DFT results

chlorinated monoclinic HfO2(-111), with 9.2 Cl per nm², ligand transfer Cl* + CH3COOH → CH3COO* + HCl, which hands CH3COO to a top Hf atom (originally bonded to 4 O and 3 Cl), 1.31 nm² cell
functional: HSE06-D3(BJ)//r2SCAN+rVV10
remark: r2SCAN+rVV10 missed its lab check on barriers; includes the strain of a crowded layer
activation barrier (from the adsorbed state): 1.34 eV
transition-state energy (relative to the separated reactants): 0.70 eV
overall barrier (largest rise from any state to a later one, desorption included): 1.34 eV

stepped Si(001)-(2×1) with rebonded SB steps, H-terminated except at the reaction site, reaction AsH3(g) → AsH2* + H* (dissociative adsorption) at the two atoms of the upper terrace's last dimer (bare Si and bare Si), 4.73 nm² surface cell
functional: HSE06-D3(BJ)//r2SCAN+rVV10
remark: r2SCAN+rVV10 missed its lab check on barriers
activation barrier (from the adsorbed state): 0.48 eV
transition-state energy (relative to the separated reactants): -0.33 eV
reverse barrier: 2.24 eV

bare Ir(111) surface, reaction MoO2Cl2 → MoO2Cl* + Cl* (dissociative adsorption), 1.02 nm² surface cell
functional: RPBE//r2SCAN+rVV10
remark: r2SCAN+rVV10 missed its lab check on barriers; a higher saddle may lie on the way; the saddle covers only a later part of the step
activation barrier (from the start of the path): 0.01 eV
transition-state energy (relative to the separated reactants): -0.25 eV
reverse barrier: 0.09 eV

clean Si(001)-2×1, reaction GeH4(g) → GeH3* + H* (dissociative adsorption) at the two atoms of one dimer (bare Ge and bare Ge), 2.36 nm² cell
functional: r2SCAN+rVV10
remark: this method missed its lab check on barriers
activation barrier (from the adsorbed state): 0.60 eV
transition-state energy (relative to the separated reactants): 0.15 eV
reverse barrier: 1.93 eV
overall barrier (largest rise from any state to a later one): 0.60 eV

InAs(110) surface without adsorbates, reaction Sn (adatom) + In (top layer) → Sn (top layer) + In (adatom) (an adatom's exchange into the top layer), 1.57 nm² surface cell
functional: HSE06-D3(BJ)//r2SCAN+rVV10
remark: not checked against measurements
activation barrier: 0.82 eV
reverse barrier: 1.32 eV

hydroxylated monoclinic ZrO2(-111), with 4.5 bridging OH per nm², reaction Mo(CO)6 → MoC6O6* (in which its C bonds to the surface's O), 1.33 nm² cell
functional: HSE06-D3(BJ)//r2SCAN+rVV10
remark: r2SCAN+rVV10 missed its lab check on barriers
activation barrier (from the adsorbed state): 0.85 eV
transition-state energy (relative to the separated reactants): 0.02 eV

Ge(001)-(2×1):H surface, apart from the reacting sites, reaction Ga(CH3)2* + H* → GaCH3* + CH4(g) (elimination from an adsorbed fragment; the group's CH3 leaves with the other site's H) at neighbouring atoms of two dimers in one row (Ge-Ga(CH3)2 and Ge-H), 2.56 nm² surface cell
functional: ωB97M-V//r2SCAN+rVV10
remark: not checked against measurements
activation barrier: 2.00 eV
reverse barrier (from the adsorbed products): 1.63 eV

bare amorphous InGaZnO4, etch step (*Cl)(*O)2ZnCl → the surface without it + ZnCl2(g) (ZnCl2 leaving; once the site has reacted with 2 HCl), 1.16 nm² cell
functional: HSE06-D3(BJ)//r2SCAN+rVV10
remark: not checked against measurements; one patch of a glass that a learned potential made; the products lie above the transition state; the saddle covers only part of the step
activation barrier: 0.05 eV

clean (100) surface of TiN, reaction Mo(C6H6)2 → C12H11Mo* + H* (by C-H scission, with the H going to the surface's N), 1.16 nm² supercell
functional: r2SCAN+rVV10
remark: this method missed its lab check on barriers
activation barrier (from the adsorbed state): 1.16 eV

AlN(10-10), with one NH2 on each top Al and one H on each top N, reaction N-AlCl2* + H → N-AlCl* + HCl (ligand's removal by a hydrogen atom; following N-H* + AlCl3 → N-AlCl2* + HCl; the grafted Al is bonded to one N and two NH2 of the surface), 0.93 nm² cell
functional: HSE06-D3(BJ)//r2SCAN+rVV10
remark: not checked against measurements
activation barrier (from the adsorbed state): 0.88 eV
transition-state energy (relative to the separated reactants): 0.84 eV
reverse barrier (from the adsorbed products): 0.10 eV
overall barrier (largest rise from any state to a later one, desorption included): 0.98 eV

bare W(110) surface, reaction C6H13S* → C6H12 + SH* at a full inhibitor layer of hexanethiol (bound by HexSH → C6H13S* + ½ H2; 6.1 per nm²), 1.48 nm² supercell
functional: rev-vdW-DF2//r2SCAN+rVV10
remark: r2SCAN+rVV10 missed its lab check on layers' densities and losses; the reference surface relaxed to a lower form; the saddle may be that of another motion
activation barrier: 1.74 eV

α-cristobalite SiO2(101) with 4.9 single silanols per nm², reaction O-H* + SiMe3(OMe) + MeNH2 → O-SiMe3* + MeOH + MeNH2 (first ligand exchange), 1.63 nm² cell
functional: ωB97M-V//r2SCAN+rVV10 with a CCSD(T) cluster correction
remark: r2SCAN+rVV10 missed its lab check on barriers; the saddle may be that of another motion
activation barrier (from the adsorbed state): 1.19 eV
transition-state energy (relative to the separated reactants): -0.41 eV
reverse barrier (from the adsorbed products): 1.11 eV
overall barrier (largest rise from any state to a later one, desorption included): 1.33 eV